- AgCu₄Zn₅ (#123), (110) face, thickness t = 4.0 Å: r2SCAN+D3(BJ)-ATM E_surf 1.4 J/m^2
- BaMgS2 (Pnma), (100) surface, 14.3 Å film: r2SCAN+SOC (remark: doubtful: it includes the strain energy of another functional's geometry) E_surf 0.7 J/m^2
- ordered Mg₀.₂Cd₀.₈Te (#160), (112̄0) face, thickness t = 6.9 Å: DFT (r2SCAN) E_surf 0.3 J/m^2
- Hf₂TaMoSi₂ (#31), (100) face, thickness t = 3.5 Å: DFT (r2SCAN) E_surf 2.6 J/m^2
- K₂IrO₄ (#12), (001) face, thickness t = 17.4 Å: DFT (LDA) (remark: doubtful: it includes the strain energy of another functional's geometry) E_surf 0.5 J/m^2
- Ga₃Al₂P₄Sb (#8), (010) face, thickness t = 5.9 Å: HISS (remark: doubtful: it includes the strain energy of another functional's geometry) E_surf 0.9 J/m^2
- La₂PdAgGe₂ (#187), (112̄0) face, thickness t = 6.6 Å: r2SCAN+D3(BJ)+SOC (remark: doubtful: it includes the strain energy of another functional's geometry) E_surf 1.5 J/m^2
- Sr₂NbN₃ (#15), (001) face, thickness t = 18.7 Å: DFT (PBEsol) E_surf 0.9 J/m^2